According to GGA-PBE, SnSi3O8 (C2/m) has a lowest q = 0 optical phonon frequency ν_opt (minus sign if imaginary) of 164.8 cm⁻¹, a mean high-frequency relative permittivity of 3.776 and a polarization-averaged long-wavelength refractive index of 1.943.
According to GGA-PBE, Ta2O5 (Cmmm) (relaxed from P2/m) has an energy relative to the Cmmm phase of 0.00 meV/atom.